VAgLi2O4 [#31]
functional: r2SCAN
computed lowest unoccupied minus highest occupied band energy on the Brillouin-zone sampling grid (can exceed the band gap, 0 if smaller than 0.1 eV): 2.55 eV

InCo2AsO6 [#146]
functional: PBE+U
computed lowest unoccupied minus highest occupied band energy on the Brillouin-zone sampling grid (can exceed the band gap, 0 if smaller than 0.1 eV): 0.70 eV

Sn2NiK2O6 [#20]
functional: PBE+U
computed lowest unoccupied minus highest occupied band energy on the Brillouin-zone sampling grid (can exceed the band gap, 0 if smaller than 0.1 eV): 1.53 eV

MnB2O4 [#15]
functional: r2SCAN
computed lowest unoccupied minus highest occupied band energy on the Brillouin-zone sampling grid (can exceed the band gap, 0 if smaller than 0.1 eV): 3.52 eV